First-principles data

1. GaSnBiTe (R3m): r2SCAN+rVV10 imaginary part of the interband dielectric function at 3 eV 18, imaginary part of the interband dielectric function at 5 eV 8.3
2. tetragonal Mn₃Ni (P4/mmm): r²SCAN imaginary part of the interband dielectric function at 3 eV 16, imaginary part of the interband dielectric function at 5 eV 7.1
3. monoclinic ZnIn₅Ga (C2/c): r²SCAN imaginary part of the interband dielectric function at 3 eV 4.9, imaginary part of the interband dielectric function at 5 eV 1.1
4. ScRhZn (Cmcm): r²SCAN imaginary part of the interband dielectric function at 0.5 eV 92, imaginary part of the interband dielectric function at 0.75 eV 43, imaginary part of the interband dielectric function at 1 eV 24, imaginary part of the interband dielectric function at 1.25 eV 15, imaginary part of the interband dielectric function at 1.5 eV 14, imaginary part of the interband dielectric function at 2 eV 14
5. orthorhombic Mg₃Ir₃Ga₂ (Immm): r²SCAN imaginary part of the interband dielectric function at 0.5 eV 66, imaginary part of the interband dielectric function at 0.75 eV 45, imaginary part of the interband dielectric function at 1 eV 32, imaginary part of the interband dielectric function at 1.25 eV 29, imaginary part of the interband dielectric function at 1.5 eV 23, imaginary part of the interband dielectric function at 2 eV 13
6. ScPdP (Pnma): r²SCAN imaginary part of the interband dielectric function at 3 eV 15, imaginary part of the interband dielectric function at 5 eV 6.8
7. La2MgNi4Ga3 (P-4m2): r²SCAN imaginary part of the interband dielectric function at 0.5 eV 104, imaginary part of the interband dielectric function at 0.75 eV 52, imaginary part of the interband dielectric function at 1 eV 25, imaginary part of the interband dielectric function at 1.25 eV 19, imaginary part of the interband dielectric function at 1.5 eV 18, imaginary part of the interband dielectric function at 2 eV 16
8. orthorhombic Y₂OsB₆ (Pbam): r²SCAN imaginary part of the interband dielectric function at 0.5 eV 14, imaginary part of the interband dielectric function at 0.75 eV 9.4, imaginary part of the interband dielectric function at 1 eV 11, imaginary part of the interband dielectric function at 1.25 eV 10, imaginary part of the interband dielectric function at 1.5 eV 12, imaginary part of the interband dielectric function at 2 eV 14
9. Fe2CoNiN (P4/mmm): r²SCAN imaginary part of the interband dielectric function at 0.5 eV 37, imaginary part of the interband dielectric function at 0.75 eV 33, imaginary part of the interband dielectric function at 1 eV 30, imaginary part of the interband dielectric function at 1.25 eV 23, imaginary part of the interband dielectric function at 1.5 eV 24, imaginary part of the interband dielectric function at 2 eV 17
10. tetragonal HfGa₃ (I4/mmm): r²SCAN imaginary part of the interband dielectric function at 3 eV 25, imaginary part of the interband dielectric function at 5 eV 11
11. Ni3AgO (Pm-3m): r²SCAN imaginary part of the interband dielectric function at 0.5 eV 33, imaginary part of the interband dielectric function at 0.75 eV 24, imaginary part of the interband dielectric function at 1 eV 19, imaginary part of the interband dielectric function at 1.25 eV 15, imaginary part of the interband dielectric function at 1.5 eV 14, imaginary part of the interband dielectric function at 2 eV 12
12. orthorhombic Mg₂Pt₂Al (Immm): r²SCAN imaginary part of the interband dielectric function at 3 eV 10, imaginary part of the interband dielectric function at 5 eV 6.3
13. tetragonal Ru₄PtGa₅ (P4/mmm): r²SCAN imaginary part of the interband dielectric function at 3 eV 12, imaginary part of the interband dielectric function at 5 eV 6.3
14. HfMnFe (Imma): r²SCAN imaginary part of the interband dielectric function at 0.5 eV 54, imaginary part of the interband dielectric function at 0.75 eV 49, imaginary part of the interband dielectric function at 1 eV 30, imaginary part of the interband dielectric function at 1.25 eV 28, imaginary part of the interband dielectric function at 1.5 eV 26, imaginary part of the interband dielectric function at 2 eV 30
15. Ca3CuGa3Ge2 (P-62m): r²SCAN imaginary part of the interband dielectric function at 3 eV 14, imaginary part of the interband dielectric function at 5 eV 5.4
16. trigonal YbAg₂Se₂ (P-3m1): r²SCAN imaginary part of the interband dielectric function at 3 eV 3.6, imaginary part of the interband dielectric function at 5 eV 8.7
17. Bi4Pd6O19 (I23): r²SCAN imaginary part of the interband dielectric function at 3 eV 10, imaginary part of the interband dielectric function at 5 eV 8.1
18. tetragonal V₂MoPt (P4/mmm): r²SCAN imaginary part of the interband dielectric function at 0.5 eV 119, imaginary part of the interband dielectric function at 0.75 eV 66, imaginary part of the interband dielectric function at 1 eV 45, imaginary part of the interband dielectric function at 1.25 eV 63, imaginary part of the interband dielectric function at 1.5 eV 51, imaginary part of the interband dielectric function at 2 eV 34
19. orthorhombic Mg₂Pt₅Ga (Pbam): r²SCAN imaginary part of the interband dielectric function at 3 eV 12, imaginary part of the interband dielectric function at 5 eV 6.7
20. BaAu6Sb4 (P-6): r²SCAN imaginary part of the interband dielectric function at 3 eV 14, imaginary part of the interband dielectric function at 5 eV 5.4
21. tetragonal Mn₂RhAuN (P4/mmm): r²SCAN imaginary part of the interband dielectric function at 3 eV 14, imaginary part of the interband dielectric function at 5 eV 8.3
22. PaCu2Sn (P63/mmc): r²SCAN imaginary part of the interband dielectric function at 3 eV 16, imaginary part of the interband dielectric function at 5 eV 12
23. monoclinic Ag₂InGa₂ (C2/m): r²SCAN imaginary part of the interband dielectric function at 0.5 eV 56, imaginary part of the interband dielectric function at 0.75 eV 45, imaginary part of the interband dielectric function at 1 eV 41, imaginary part of the interband dielectric function at 1.25 eV 38, imaginary part of the interband dielectric function at 1.5 eV 31, imaginary part of the interband dielectric function at 2 eV 25
24. Ba3Rh2O7 (I4/mmm): r²SCAN imaginary part of the interband dielectric function at 3 eV 2.0, imaginary part of the interband dielectric function at 5 eV 10
25. Ba2PtAuN (P4/mmm): r2SCAN+rVV10 imaginary part of the interband dielectric function at 0.5 eV 26, imaginary part of the interband dielectric function at 0.75 eV 24, imaginary part of the interband dielectric function at 1 eV 17, imaginary part of the interband dielectric function at 1.25 eV 12, imaginary part of the interband dielectric function at 1.5 eV 9.2, imaginary part of the interband dielectric function at 2 eV 4.8
26. orthorhombic Ga₄Bi (Imma): r²SCAN imaginary part of the interband dielectric function at 3 eV 10, imaginary part of the interband dielectric function at 5 eV 2.3
27. orthorhombic La₂Ag₃Ga (Pmm2): r²SCAN imaginary part of the interband dielectric function at 3 eV 6.8, imaginary part of the interband dielectric function at 5 eV 6.1
28. rhombohedral La₂ZnRhO₆ (R-3): r²SCAN imaginary part of the interband dielectric function at 3 eV 1.8, imaginary part of the interband dielectric function at 5 eV 4.4
29. hexagonal LaPdGa (P-62m): r²SCAN imaginary part of the interband dielectric function at 3 eV 9.6, imaginary part of the interband dielectric function at 5 eV 7.4
30. Y3Co2Pt (P4/mmm): r²SCAN imaginary part of the interband dielectric function at 0.5 eV 16, imaginary part of the interband dielectric function at 0.75 eV 11, imaginary part of the interband dielectric function at 1 eV 9.8, imaginary part of the interband dielectric function at 1.25 eV 12, imaginary part of the interband dielectric function at 1.5 eV 19, imaginary part of the interband dielectric function at 2 eV 18
31. tetragonal Sr₂PtAg (P4/mmm): r²SCAN imaginary part of the interband dielectric function at 3 eV 6.4, imaginary part of the interband dielectric function at 5 eV 3.1
32. TiZnAl6 (P4/mmm): r²SCAN imaginary part of the interband dielectric function at 3 eV 25, imaginary part of the interband dielectric function at 5 eV 5.9